Relaxed structures from a DFT study of an adlayer of atomic H on Ir(100)

They can include metastable forms and reference structures, such as a clean host or a free molecule. Learned potentials proposed many of the starting structures, and made any amorphous part.

A slab (H28Ir80), relaxed in rev-vdW-DF2 with the first 48 atoms held:
108
Lattice="10.9144 0 0 0 10.9144 0 0 0 22.5" pbc="T T F"
Ir 0 0 6
Ir 2.729 0 6
Ir 5.457 0 6
Ir 8.186 0 6
Ir 0 2.729 6
Ir 2.729 2.729 6
Ir 5.457 2.729 6
Ir 8.186 2.729 6
Ir 0 5.457 6
Ir 2.729 5.457 6
Ir 5.457 5.457 6
Ir 8.186 5.457 6
Ir 0 8.186 6
Ir 2.729 8.186 6
Ir 5.457 8.186 6
Ir 8.186 8.186 6
Ir 1.364 1.364 7.929
Ir 4.093 1.364 7.929
Ir 6.822 1.364 7.929
Ir 9.55 1.364 7.929
Ir 1.364 4.093 7.929
Ir 4.093 4.093 7.929
Ir 6.822 4.093 7.929
Ir 9.55 4.093 7.929
Ir 1.364 6.822 7.929
Ir 4.093 6.822 7.929
Ir 6.822 6.822 7.929
Ir 9.55 6.822 7.929
Ir 1.364 9.55 7.929
Ir 4.093 9.55 7.929
Ir 6.822 9.55 7.929
Ir 9.55 9.55 7.929
Ir 0 0 9.859
Ir 2.729 0 9.859
Ir 5.457 0 9.859
Ir 8.186 0 9.859
Ir 0 2.729 9.859
Ir 2.729 2.729 9.859
Ir 5.457 2.729 9.859
Ir 8.186 2.729 9.859
Ir 0 5.457 9.859
Ir 2.729 5.457 9.859
Ir 5.457 5.457 9.859
Ir 8.186 5.457 9.859
Ir 0 8.186 9.859
Ir 2.729 8.186 9.859
Ir 5.457 8.186 9.859
Ir 8.186 8.186 9.859
Ir 1.364 1.359 11.795
Ir 4.093 1.36 11.795
Ir 6.822 1.359 11.796
Ir 9.55 1.359 11.795
Ir 1.364 4.093 11.778
Ir 4.093 4.093 11.778
Ir 6.822 4.093 11.778
Ir 9.55 4.093 11.778
Ir 1.364 6.826 11.796
Ir 4.093 6.826 11.795
Ir 6.822 6.826 11.795
Ir 9.55 6.826 11.795
Ir 1.364 9.55 11.793
Ir 9.55 9.55 11.793
Ir 4.093 9.55 11.793
Ir 6.822 9.55 11.793
Ir 0 2.764 13.689
Ir 2.729 2.764 13.689
Ir 5.457 2.764 13.689
Ir 8.186 2.764 13.689
Ir 0 5.422 13.689
Ir 2.729 5.422 13.688
Ir 5.457 5.422 13.69
Ir 8.186 5.422 13.69
Ir 0 0.01 13.762
Ir 2.729 0.01 13.762
Ir 5.457 0.009 13.764
Ir 8.186 0.01 13.764
Ir 0 8.176 13.764
Ir 2.729 8.176 13.765
Ir 5.457 8.176 13.761
Ir 8.186 8.176 13.761
H 0 1.427 14.826
H 2.729 1.426 14.825
H 5.457 1.427 14.826
H 8.186 1.427 14.826
H 1.364 2.974 14.821
H 4.093 2.974 14.82
H 6.822 2.974 14.82
H 9.55 2.974 14.821
H 1.364 5.212 14.82
H 4.094 5.212 14.82
H 6.822 5.211 14.821
H 9.549 5.212 14.821
H 0 6.76 14.826
H 2.73 6.759 14.827
H 5.457 6.758 14.825
H 8.184 6.758 14.825
H 1.364 0.025 14.878
H 4.093 0.025 14.878
H 6.821 0.025 14.879
H 9.55 0.025 14.878
H 1.365 8.161 14.88
H 4.092 8.159 14.878
H 6.821 8.16 14.877
H 9.551 8.162 14.879
H 0 9.549 14.865
H 2.728 9.549 14.865
H 5.457 9.551 14.864
H 8.186 9.551 14.864

A slab (H28Ir80), relaxed in rev-vdW-DF2 with the first 48 atoms held:
108
Lattice="10.9144 0 0 0 10.9144 0 0 0 22.5" pbc="T T F"
Ir 0 0 6
Ir 2.729 0 6
Ir 5.457 0 6
Ir 8.186 0 6
Ir 0 2.729 6
Ir 2.729 2.729 6
Ir 5.457 2.729 6
Ir 8.186 2.729 6
Ir 0 5.457 6
Ir 2.729 5.457 6
Ir 5.457 5.457 6
Ir 8.186 5.457 6
Ir 0 8.186 6
Ir 2.729 8.186 6
Ir 5.457 8.186 6
Ir 8.186 8.186 6
Ir 1.364 1.364 7.929
Ir 4.093 1.364 7.929
Ir 6.822 1.364 7.929
Ir 9.55 1.364 7.929
Ir 1.364 4.093 7.929
Ir 4.093 4.093 7.929
Ir 6.822 4.093 7.929
Ir 9.55 4.093 7.929
Ir 1.364 6.822 7.929
Ir 4.093 6.822 7.929
Ir 6.822 6.822 7.929
Ir 9.55 6.822 7.929
Ir 1.364 9.55 7.929
Ir 4.093 9.55 7.929
Ir 6.822 9.55 7.929
Ir 9.55 9.55 7.929
Ir 0 0 9.859
Ir 2.729 0 9.859
Ir 5.457 0 9.859
Ir 8.186 0 9.859
Ir 0 2.729 9.859
Ir 2.729 2.729 9.859
Ir 5.457 2.729 9.859
Ir 8.186 2.729 9.859
Ir 0 5.457 9.859
Ir 2.729 5.457 9.859
Ir 5.457 5.457 9.859
Ir 8.186 5.457 9.859
Ir 0 8.186 9.859
Ir 2.729 8.186 9.859
Ir 5.457 8.186 9.859
Ir 8.186 8.186 9.859
Ir 1.356 1.364 11.79
Ir 4.102 1.364 11.79
Ir 6.81 1.364 11.793
Ir 9.562 1.364 11.793
Ir 1.353 4.093 11.793
Ir 4.105 4.093 11.793
Ir 6.813 4.093 11.79
Ir 9.559 4.093 11.79
Ir 1.356 6.821 11.79
Ir 4.102 6.821 11.79
Ir 6.81 6.821 11.793
Ir 9.562 6.822 11.793
Ir 4.104 9.55 11.793
Ir 6.813 9.55 11.79
Ir 9.559 9.55 11.79
Ir 1.353 9.55 11.793
Ir 8.186 0.028 13.676
Ir 8.186 2.7 13.676
Ir 2.729 2.757 13.675
Ir 2.729 5.429 13.675
Ir 8.186 5.485 13.676
Ir 2.729 8.214 13.676
Ir 8.186 8.157 13.676
Ir 2.729 10.886 13.676
Ir 0 0 13.774
Ir 5.458 0 13.773
Ir 0 2.729 13.776
Ir 5.457 2.728 13.776
Ir 0 5.457 13.774
Ir 5.457 5.457 13.775
Ir 0 8.186 13.775
Ir 5.457 8.186 13.775
H 2.729 1.363 14.751
H 8.186 4.093 14.751
H 2.729 6.822 14.751
H 8.185 9.55 14.751
H 6.917 0.149 14.853
H 9.456 0.149 14.853
H 0.093 1.365 14.892
H 5.365 1.365 14.892
H 6.916 2.579 14.854
H 9.457 2.58 14.854
H 1.458 2.877 14.854
H 4 2.877 14.854
H 5.55 4.093 14.892
H 10.822 4.091 14.892
H 1.459 5.308 14.853
H 4 5.309 14.853
H 6.916 5.607 14.853
H 9.456 5.606 14.853
H 0.093 6.822 14.892
H 5.366 6.821 14.892
H 6.917 8.036 14.853
H 9.456 8.035 14.853
H 1.459 8.335 14.853
H 3.999 8.335 14.853
H 5.55 9.549 14.892
H 10.822 9.55 14.892
H 1.459 10.765 14.853
H 3.998 10.765 14.853

A slab (H28Ir80), relaxed in rev-vdW-DF2 with the first 48 atoms held:
108
Lattice="10.9144 0 0 0 10.9144 0 0 0 22.5" pbc="T T F"
Ir 0 0 6
Ir 2.729 0 6
Ir 5.457 0 6
Ir 8.186 0 6
Ir 0 2.729 6
Ir 2.729 2.729 6
Ir 5.457 2.729 6
Ir 8.186 2.729 6
Ir 0 5.457 6
Ir 2.729 5.457 6
Ir 5.457 5.457 6
Ir 8.186 5.457 6
Ir 0 8.186 6
Ir 2.729 8.186 6
Ir 5.457 8.186 6
Ir 8.186 8.186 6
Ir 1.364 1.364 7.929
Ir 4.093 1.364 7.929
Ir 6.822 1.364 7.929
Ir 9.55 1.364 7.929
Ir 1.364 4.093 7.929
Ir 4.093 4.093 7.929
Ir 6.822 4.093 7.929
Ir 9.55 4.093 7.929
Ir 1.364 6.822 7.929
Ir 4.093 6.822 7.929
Ir 6.822 6.822 7.929
Ir 9.55 6.822 7.929
Ir 1.364 9.55 7.929
Ir 4.093 9.55 7.929
Ir 6.822 9.55 7.929
Ir 9.55 9.55 7.929
Ir 0 0 9.859
Ir 2.729 0 9.859
Ir 5.457 0 9.859
Ir 8.186 0 9.859
Ir 0 2.729 9.859
Ir 2.729 2.729 9.859
Ir 5.457 2.729 9.859
Ir 8.186 2.729 9.859
Ir 0 5.457 9.859
Ir 2.729 5.457 9.859
Ir 5.457 5.457 9.859
Ir 8.186 5.457 9.859
Ir 0 8.186 9.859
Ir 2.729 8.186 9.859
Ir 5.457 8.186 9.859
Ir 8.186 8.186 9.859
Ir 1.364 1.364 11.778
Ir 4.095 1.364 11.797
Ir 6.822 1.364 11.807
Ir 9.548 1.364 11.798
Ir 1.364 4.093 11.777
Ir 4.099 4.093 11.787
Ir 6.822 4.093 11.794
Ir 9.544 4.093 11.787
Ir 1.364 6.821 11.777
Ir 4.096 6.822 11.798
Ir 6.822 6.822 11.807
Ir 9.548 6.821 11.798
Ir 1.364 9.55 11.777
Ir 4.099 9.55 11.787
Ir 6.822 9.55 11.794
Ir 9.544 9.55 11.787
Ir 0.016 2.756 13.684
Ir 2.713 2.756 13.684
Ir 0.016 5.43 13.684
Ir 2.713 5.429 13.684
Ir 0.015 8.214 13.684
Ir 2.713 8.213 13.684
Ir 0.016 10.887 13.684
Ir 2.713 10.886 13.684
Ir 5.437 2.729 13.767
Ir 8.206 2.73 13.767
Ir 5.437 5.456 13.767
Ir 8.206 5.456 13.768
Ir 5.437 8.187 13.767
Ir 8.206 8.187 13.766
Ir 5.437 10.913 13.766
Ir 8.206 10.913 13.767
H 0.058 1.365 14.765
H 2.671 1.366 14.765
H 1.365 2.975 14.833
H 1.364 5.213 14.833
H 0.058 6.821 14.765
H 2.671 6.821 14.765
H 1.365 8.432 14.833
H 1.364 10.671 14.833
H 6.822 0.024 14.855
H 5.387 1.364 14.883
H 8.254 1.364 14.883
H 6.821 2.705 14.856
H 3.985 2.858 14.859
H 9.658 2.858 14.859
H 5.481 4.092 14.884
H 8.164 4.093 14.884
H 3.984 5.327 14.859
H 9.659 5.326 14.859
H 6.822 5.478 14.856
H 5.386 6.822 14.883
H 8.256 6.821 14.883
H 6.821 8.165 14.856
H 3.983 8.317 14.859
H 9.661 8.317 14.859
H 5.48 9.55 14.884
H 8.164 9.551 14.885
H 3.983 10.784 14.859
H 9.66 10.783 14.859

A slab (H28Ir80), relaxed in rev-vdW-DF2 with the first 48 atoms held:
108
Lattice="10.9144 0 0 0 10.9144 0 0 0 22.5" pbc="T T F"
Ir 0 0 6
Ir 2.729 0 6
Ir 5.457 0 6
Ir 8.186 0 6
Ir 0 2.729 6
Ir 2.729 2.729 6
Ir 5.457 2.729 6
Ir 8.186 2.729 6
Ir 0 5.457 6
Ir 2.729 5.457 6
Ir 5.457 5.457 6
Ir 8.186 5.457 6
Ir 0 8.186 6
Ir 2.729 8.186 6
Ir 5.457 8.186 6
Ir 8.186 8.186 6
Ir 1.364 1.364 7.929
Ir 4.093 1.364 7.929
Ir 6.822 1.364 7.929
Ir 9.55 1.364 7.929
Ir 1.364 4.093 7.929
Ir 4.093 4.093 7.929
Ir 6.822 4.093 7.929
Ir 9.55 4.093 7.929
Ir 1.364 6.822 7.929
Ir 4.093 6.822 7.929
Ir 6.822 6.822 7.929
Ir 9.55 6.822 7.929
Ir 1.364 9.55 7.929
Ir 4.093 9.55 7.929
Ir 6.822 9.55 7.929
Ir 9.55 9.55 7.929
Ir 0 0 9.859
Ir 2.729 0 9.859
Ir 5.457 0 9.859
Ir 8.186 0 9.859
Ir 0 2.729 9.859
Ir 2.729 2.729 9.859
Ir 5.457 2.729 9.859
Ir 8.186 2.729 9.859
Ir 0 5.457 9.859
Ir 2.729 5.457 9.859
Ir 5.457 5.457 9.859
Ir 8.186 5.457 9.859
Ir 0 8.186 9.859
Ir 2.729 8.186 9.859
Ir 5.457 8.186 9.859
Ir 8.186 8.186 9.859
Ir 1.365 1.367 11.797
Ir 4.096 1.361 11.791
Ir 6.815 1.361 11.789
Ir 9.553 1.366 11.793
Ir 1.36 4.09 11.791
Ir 4.094 4.093 11.781
Ir 6.822 4.09 11.783
Ir 9.554 4.091 11.787
Ir 1.361 6.825 11.802
Ir 4.096 6.828 11.793
Ir 6.819 6.829 11.795
Ir 9.553 6.822 11.798
Ir 1.365 9.547 11.794
Ir 4.093 9.548 11.791
Ir 6.818 9.546 11.79
Ir 9.553 9.545 11.789
Ir 8.212 0.002 13.679
Ir 10.885 0.005 13.689
Ir 8.18 2.747 13.69
Ir 2.739 2.757 13.689
Ir 5.46 2.759 13.694
Ir 2.741 5.425 13.687
Ir 5.458 5.423 13.69
Ir 8.174 5.423 13.686
Ir 2.73 0.007 13.757
Ir 5.46 0.009 13.76
Ir 10.909 2.725 13.77
Ir 0.001 5.443 13.767
Ir 2.728 8.184 13.764
Ir 5.461 8.182 13.767
Ir 8.189 8.195 13.764
Ir 10.91 8.191 13.771
H 1.335 0.019 14.816
H 6.86 0.021 14.818
H 8.299 1.339 14.806
H 2.749 1.406 14.824
H 5.468 1.413 14.83
H 6.829 2.949 14.832
H 4.096 2.974 14.827
H 4.096 5.206 14.825
H 6.822 5.2 14.825
H 1.45 5.317 14.849
H 9.466 5.326 14.849
H 2.751 6.771 14.82
H 5.464 6.764 14.826
H 8.152 6.774 14.81
H 4.096 0.021 14.873
H 10.759 1.302 14.864
H 1.431 2.824 14.852
H 9.446 2.901 14.858
H 0.005 4.085 14.894
H 0.008 6.796 14.877
H 9.537 8.14 14.889
H 1.363 8.201 14.882
H 4.096 8.169 14.879
H 6.834 8.201 14.885
H 2.724 9.564 14.87
H 5.466 9.565 14.871
H 8.332 9.646 14.855
H 10.771 9.636 14.859
